Simulation summary

compound, symmetry, functional, fraction of the positive contribution to thermal expansion canceled by modes with negative Grüneisen parameters at room temperature (HSE06) [%]
CsBaPO4, "P2_1/m, no. 11", first-order quasi-harmonic phonons in HSE06 (with r²SCAN's k-mesh correction), 0.00